* Ca2AgGeSi2 [Fmmm]: r2SCAN EFG Vzz (Si) 1.68 ×10²¹ V/m², ηQ(Si) 0.84
* Pb2AlSnS5 [Cmc21]: r2SCAN ⟨q_Bader⟩(Pb) 1.10 e, ⟨q_Bader⟩(Al) 2.33 e, ⟨q_Bader⟩(Sn) 1.35 e, ⟨q_Bader⟩(S) -1.18 e
* Y2MgCo2 [P4/mbm]: r2SCAN interband contribution to ε2 at 0.5 eV 54, interband contribution to ε2 at 0.75 eV 50, interband contribution to ε2 at 1 eV 41, interband contribution to ε2 at 1.25 eV 40, interband contribution to ε2 at 1.5 eV 27, interband contribution to ε2 at 2 eV 20
* Y2Bi2O [C2/m]: r2SCAN+rVV10 ⟨q_Bader⟩(Y) 1.84 e, ⟨q_Bader⟩(Bi) -1.11 e, ⟨q_Bader⟩(O) -1.47 e